DFT results

Q: What does HSE06 on r²SCAN geometries give for an O atom (bonded to 2 In, 1 Ga and 1 Zn; 2.39 Å from the defect) at an O vacancy (charge +2; the missing O was bonded to 1 In, 1 Ga and 2 Zn; nearest metals Zn at 2.2 Å, Zn at 2.4 Å, Ga at 2.5 Å, In at 2.6 Å and Ga at 3.5 Å) in amorphous form of InGaZnO4 (remark: such values missed their lab check; a learned potential made the glass)?
A: The electric quadrupole coupling constant C_Q of the O-17 nucleus is -3.38 MHz.

Task: estimate the LAK on r²SCAN geometries result for an O atom (neighbours Zn at 1.95 Å (which has 4 O), Zn at 2.03 Å (5 O), Zn at 2.11 Å (4 O), In at 2.19 Å (5 O); 1.75 Å from the defect) at an O vacancy (charge +2; the missing O was bonded to 1 In and 2 Zn; nearest metals Zn at 2.2 Å, In at 2.2 Å, Zn at 2.2 Å, Zn at 2.5 Å and Zn at 2.8 Å) in a-InZnO (In:Zn = 1:3) (remark: such values missed their lab check; a learned potential made the glass; the sign means little, as η is near 1).
Answer: electric quadrupole coupling constant C_Q of the O-17 nucleus 2.75 MHz and η_Q 0.96

Task: estimate the LAK on r²SCAN geometries result for an O atom (bonded to 2 In and 1 Ga; 3.45 Å from the defect) at an O vacancy (charge +2; the missing O was bonded to 3 In; nearest metals In at 1.8 Å, In at 2.1 Å, In at 2.5 Å, In at 3.3 Å and Ga at 3.3 Å) in a-InGaO (In:Ga = 2:1) (remark: such values missed their lab check; a learned potential made the glass; includes a lasting rearrangement of the glass).
Answer: electric quadrupole coupling constant C_Q of the O-17 nucleus 4.44 MHz

Task: estimate the HSE06 on r²SCAN geometries result for an O atom (bonded to 4 In; 3.84 Å from the defect) at interstitial H (charge -1; as H on metal; nearest metals In at 1.8 Å, In at 2.0 Å, In at 2.9 Å, In at 3.1 Å and In at 3.1 Å) in amorphous In2O3 (remark: such values missed their lab check; a learned potential made the glass; usually not the lowest form at this charge; includes a lasting rearrangement of the glass).
Answer: electric quadrupole coupling constant C_Q of the O-17 nucleus 1.32 MHz